Simulation summary

We ran r2SCAN+rVV10, harmonic on K2ThCl6 in P-62m and found that its lowest zone-center optical phonon frequency from r2SCAN (imaginary modes shown as negative) is 64 cm⁻¹, its highest zone-centre mode frequency from r²SCAN, neglecting LO–TO splitting is 266 cm⁻¹, its lowest phonon frequency at cell-doubling wave vectors from r2SCAN (negative values denote imaginary modes) is 32 cm⁻¹, its most negative vibrational frequency with the r2SCAN meta-GGA (0 if all frequencies are real) is 0 cm⁻¹, its maximum phonon energy ħω_max (r²SCAN) is 270 cm⁻¹ and its r²SCAN mean phonon frequency is 148 cm⁻¹.

We ran r2SCAN, intrinsic part, bands filled at 300 K on MgPtH in P-6m2 and found that its r²SCAN intrinsic SHC for a spin current polarized along its flow direction is 245 ħ/e S/cm and its intrinsic spin Hall conductivity calculated with r²SCAN is 403 ħ/e S/cm.